First-principles data

o-HfO$_2$ [Pca2$_1$] by rVV10 → formation energy from the elements -3.8 eV atom⁻¹ [observed: HfO2 (phase not stated): formation enthalpy -1145.5 kJ/mol]
ordered SrHf$_{0.5}$Ti$_{0.5}$O$_3$ [Pmm2] by DFT (PBE) (remark: doubtful: it includes the strain energy of another functional's geometry) → formation energy from the elements -3.3 eV atom⁻¹
Ga6PNAs4 [Pmm2] by DFT (PBEsol) → formation energy from the elements -0.3 eV atom⁻¹
ordered Ge$_{0.6}$Si$_{0.4}$ [R3m] by DFT (PBEsol) → formation energy from the elements 0.0 eV atom⁻¹
PbCdSSe [Amm2] by r2SCAN+rVV10 (remark: doubtful: it includes the strain energy of another functional's geometry) → formation energy from the elements -0.5 eV atom⁻¹
β-SnF$_2$ [P2$_1$2$_1$2$_1$] by DFT (PBEsol) → formation energy from the elements -2.3 eV atom⁻¹ [observed: SnF2 (C2/c): formation enthalpy -648.5 kJ/mol, or -2.24 eV/atom (298.15 K)]
ordered SnS$_{0.5}$Se$_{0.5}$ [P4/mmm] by PET-OMat-S (machine-learned potential) → formation energy from the elements -0.4 eV atom⁻¹
Na$_2$S [P6$_3$/mmc] by DFT (PBEsol) → formation energy from the elements -1.0 eV atom⁻¹ [observed: Na2S (Fm-3m): formation enthalpy -364.8 kJ/mol (298 K)]
Lu$_3$Fe$_4$Sn$_4$ [Immm] by DFT (PBE) → formation energy from the elements -0.2 eV atom⁻¹
HfSn5N8 [I-4] by DFT (PBE) (remark: doubtful: it includes the strain energy of another functional's geometry) → formation energy from the elements 0.0 eV atom⁻¹
Ti$_3$SiSe$_8$ [C2/m] by DFT (PBE) (remark: doubtful: it includes the strain energy of another functional's geometry) → formation energy from the elements -0.7 eV atom⁻¹
AuCu2Sn3 [P-3m1] by DFT (PBE) → formation energy from the elements 0.0 eV atom⁻¹
CdAg2Sn [Fm-3m] by PET-MAD-S 1.6 (machine-learned potential) → formation energy from the elements 0.1 eV atom⁻¹
Ga$_2$Se$_3$ [P6$_1$22] by DFT (PBEsol) → formation energy from the elements -0.5 eV atom⁻¹ [observed: Ga2Se3 (cubic, F-43m): formation enthalpy -408.8 kJ/mol (298 K)]
Pb2SnTiO6 [Amm2] by PW91 (remark: doubtful: it includes the strain energy of another functional's geometry) → formation energy from the elements -1.9 eV atom⁻¹
YReIr2Si2 [Cmmm] by SCAN (remark: doubtful: it includes the strain energy of another functional's geometry) → formation energy from the elements -0.8 eV atom⁻¹
NbSn$_2$O$_6$ [P-3m1] by DFT (PBE) → formation energy from the elements -1.7 eV atom⁻¹
Ni5Zn4Si [P4/mmm] by DFT (PBEsol) (remark: doubtful: it includes the strain energy of another functional's geometry) → formation energy from the elements -0.3 eV atom⁻¹
Ni6Ag2BiSb [Pmm2] by DFT (PBEsol) → formation energy from the elements 0.2 eV atom⁻¹
LiMg$_{14}$Sn [Amm2] by DFT (PBEsol) → formation energy from the elements 0.0 eV atom⁻¹
Ta4NbC5 [P-6m2] by DFT (PBEsol) → formation energy from the elements -0.2 eV atom⁻¹
ordered Zr$_{0.5}$Ti$_{0.5}$Si$_{0.5}$Ge$_{0.5}$ [Pmm2] by PET-OMat-S (machine-learned potential) → formation energy from the elements -0.5 eV atom⁻¹
ordered Hg$_{0.5}$Zn$_{0.5}$Se [R-3m] by DFT (PBE) (remark: doubtful: it includes the strain energy of another functional's geometry) → formation energy from the elements -0.2 eV atom⁻¹
Li2AgNbO4 [P-6m2] by DFT (PBEsol) → formation energy from the elements -1.6 eV atom⁻¹
CuSn2 [I4/mmm] by RPBE → formation energy from the elements 0.2 eV atom⁻¹
ordered Sn$_{0.5}$Ge$_{0.5}$ [P6$_3$mc] by DFT (PBEsol) → formation energy from the elements 0.0 eV atom⁻¹
TaVN2 [Cm] by r2SCAN+rVV10 (remark: doubtful: it includes the strain energy of another functional's geometry) → formation energy from the elements -1.0 eV atom⁻¹
Sc$_3$InGa$_2$N$_6$ [P3m1] by DFT (PBEsol) → formation energy from the elements -1.0 eV atom⁻¹
Ta$_2$TiVSi$_4$ [P2/m] by DFT (PBEsol) → formation energy from the elements -0.2 eV atom⁻¹
InAuO [Cmme] by SevenNet-l3i5 (machine-learned potential) (remark: doubtful: it relaxed to a cell whose proportions differ from the given one's by over 8%) → formation energy from the elements -0.3 eV atom⁻¹
GeO$_2$ [I4$_1$/amd] by LAK (remark: doubtful: it includes the strain energy of another functional's geometry) → formation energy from the elements -1.8 eV atom⁻¹ [observed: GeO2 (hexagonal, P3121): formation enthalpy -551 kJ/mol (298 K)]
TiWAgCu2 [I4mm] by DFT (PBEsol) → formation energy from the elements 0.2 eV atom⁻¹